First-principles data

[HSE06-D3//r2SCAN+rVV10] atomic N adsorbed on fluorinated hexagonal La2O3(0001), with 15.0 F per nm², coverage 0.83 per nm² (remark: not checked against measurements; one of several forms of this termination; the surface is metastable, as it has a lower form; a bond of the surface opens): electronic adsorption energy ΔE_ads, exothermic negative = -1.98 eV, adsorption energy referenced to half a gas-phase N2 molecule = 2.93 eV
[r2SCAN+rVV10//rev-vdW-DF2] Rh(MeCp)(chd) adsorbed on Rh(211) precovered with 7.9 NH per nm², 1.78 nm² cell, chd: 1,3-cyclohexadiene (remark: the same calculation in rev-vdW-DF2 missed its lab check on clean surfaces; the slab's lower magnetic state isn't used): adsorbate binding energy (negative = attractive) = -1.25 eV
[r2SCAN+rVV10//rev-vdW-DF2] MoBr4 adsorbed on Mo(110) precovered with 10.7 NH per nm², 1.12 nm² cell (remark: the same calculation in rev-vdW-DF2 missed its lab check on clean surfaces; an adsorbed state may be short-lived): adsorbate binding energy (negative = attractive) = -3.14 eV
[RPBE-D3//r2SCAN+rVV10] O3 on α-SiO2(0001) (quartz) with 9.7 F/nm², molecular adsorbate, areal density 0.70 nm⁻² (remark: not checked against measurements): electronic adsorption energy ΔE_ads, exothermic negative = -0.11 eV
[RPBE-D3//r2SCAN+rVV10] F2 adsorbate on the (110) face of fluorinated rutile TiO2, 5.2 terminal F/nm² and 5.2 bridging F/nm², molecular adsorbate, areal density 0.87 nm⁻² (remark: not checked against measurements; depends on the slab's thickness; the surface is metastable, as it has a lower form; at best metastable, as a reacted form is lower in r2SCAN+rVV10): electronic adsorption energy ΔE_ads, exothermic negative = -0.06 eV
[vdW-DF2] SiH2Cl2(ads) on clean Ni(100), molecular adsorbate, areal density 1.04 nm⁻² (remark: the same calculation in r2SCAN+rVV10 missed its lab check; at best metastable, as a reacted form is lower in r2SCAN+rVV10): electronic adsorption energy ΔE_ads, exothermic negative = -0.36 eV
[RPBE-D3//r2SCAN+rVV10] bare m-ZrO2(-111) with adsorbed SiH3, molecular adsorbate, areal density 0.75 nm⁻² (remark: not checked against measurements): electronic adsorption energy ΔE_ads, exothermic negative = -1.44 eV
[rev-vdW-DF2] CH3 on CoSi2(111), Si-terminated, precovered with iPr-dad (0.7 nm⁻²), 1.49 nm² cell, iPr-dad: 1,4-diisopropyl-1,4-diazabutadiene (remark: this method missed its lab check on clean surfaces): adsorbate binding energy (negative = attractive) = -2.36 eV
[rev-vdW-DF2] CH4 on the Al/Ru-terminated (110) surface of RuAl (remark: this method missed its lab check): adsorbate binding energy (negative = attractive) = -0.20 eV
[RPBE-D3//r2SCAN+rVV10] O2 adsorbed on bare monoclinic WO3(001), coverage 0.92 per nm², intact (remark: not checked against measurements): electronic adsorption energy ΔE_ads, exothermic negative = -0.12 eV
[RPBE-D3//r2SCAN+rVV10] hexafluorobutadiene adsorbed on chlorinated monoclinic HfO2(-111), with 2.3 terminal Cl and 6.9 bridging Cl per nm², molecular adsorbate, areal density 0.76 nm⁻² (remark: not checked against measurements): electronic adsorption energy ΔE_ads, exothermic negative = -0.31 eV
[RPBE//rev-vdW-DF2] additional adsorbed I atom on IrSi(011) (setting b < a < c) with Si termination and a precoverage of 8.3 I per nm², slab area 1.57 × 10⁻¹⁴ cm² per cell (remark: the same calculation in rev-vdW-DF2 missed its lab check on clean surfaces; the layer rearranges into a higher form than its reference, and a lower one may exist): adsorbate binding energy (negative = attractive) = -0.26 eV, ΔE_ads relative to the clean surface (positive = weaker adsorption) = 1.89 eV
[rev-vdW-DF2] Al(CH3CH(CH2)CH3)3 adsorbed on Al/Ni-terminated NiAl(110) precovered with 2.4 Me-amd per nm², 1.64 nm² cell, Me-amd: N,N'-dimethylacetamidinate (remark: this method missed its lab check on clean surfaces; it may split as it lands): adsorbate binding energy (negative = attractive) = -0.76 eV
[rev-vdW-DF2] NO adsorbed on Ir(111) precovered with 7.8 CO per nm², 1.03 nm² cell (remark: this method missed its lab check on clean surfaces): adsorbate binding energy (negative = attractive) = -1.84 eV, ΔE_ads relative to the clean surface (positive = weaker adsorption) = 0.40 eV
[optB88-vdW//rev-vdW-DF2] Al(MeCp)I2 adsorbed on Al-terminated D023-ZrAl3(110) (remark: the same calculation in rev-vdW-DF2 missed its lab check; some starts fell apart, so it may be short-lived): adsorbate binding energy (negative = attractive) = -2.51 eV, formation energy w.r.t. Al(s) + CH4(g) + HI(g) + H2(g) = 1.61 eV
[RPBE//rev-vdW-DF2] Si2H6 adsorbed on silicon-terminated RhSi(011) with the MnP structure (lattice axes b < a < c) and a precoverage of 8.8 Cl per nm², slab area 1.58 × 10⁻¹⁴ cm² per cell (remark: the same calculation in rev-vdW-DF2 missed its lab check on clean surfaces; an adsorbed state may be short-lived): adsorbate binding energy (negative = attractive) = 0.29 eV